Computed values

Within r2SCAN with spin–orbit coupling, BaCaHgSb<sub>2</sub> (Cmc2<sub>1</sub>, orthorhombic) is found to have a SOC-induced valence-band spin splitting of 9 meV, a linear spin-splitting coefficient for holes of 0.33 eV Å, a CB spin splitting of 0.00 meV and a conduction-band spin-splitting coefficient α of 0.25 eV Å.
Within r2SCAN with spin–orbit coupling, NaSnBrCl<sub>2</sub> (P2<sub>1</sub>/m, monoclinic) is found to have a SOC-induced valence-band spin splitting of 0.00 meV, a linear spin-splitting coefficient for holes of 0.00 eV Å, a CB spin splitting of 0.00 meV and a conduction-band spin-splitting coefficient α of 0.00 eV Å.